First-principles data

crystal; symmetry; system; theory; result; expt.
YSiTe3; P2_1/c; -; r²SCAN+rVV10; formation energy -0.9 eV/atom; -
Nb2Tl4S11; C2; (110) surface plane; r2SCAN meta-GGA; surface energy 0.1 J/m2; -
IrGe2; I41/acd; (112) surface; r2SCAN meta-GGA; work function 4.7 eV; -
RbBr; Cmcm; -; r²SCAN+rVV10; bulk modulus 17 GPa; RbBr (Fm-3m): bulk modulus = 13 GPa (polycrystal, 298 K)
Zn17YCa; R3m; (10-11) surface plane; r2SCAN meta-GGA; surface energy 1.1 J/m2; -
TcSi23O47F; P1; -; r2SCAN meta-GGA; "shear modulus 38 GPa; Young's modulus 82 GPa"; -
CoTaSi; F-43m; (110) surface plane, no spin; r2SCAN meta-GGA; ionization energy 4.5 eV; -
Mo9K2N12; P-31m; -; r2SCAN meta-GGA; volume 12 Å³/atom; -